DFT-r2SCAN gives In3Ag4Sr2 in Cmce a ħω_p (intraband, unscreened) of 4.23 eV, a lowest principal unscreened plasma frequency of 4.03 eV, a lowest-energy plasmon of 9.54 eV, a −ε1/ε2 at 633 nm of 1.1, an opaque-surface solar absorptance α_sol of 26 % and a T_vis of a 10 nm film of 34 %.
DFT-r2SCAN gives Pt4RuSc5 in P4/mmm a volume-normalised absorption cross-section of a small spherical particle in water over 400–700 nm of 27 μm²/μm³ and a volume-normalised absorption cross-section of a small spherical particle in water over 700–1350 nm of 4.9 μm²/μm³.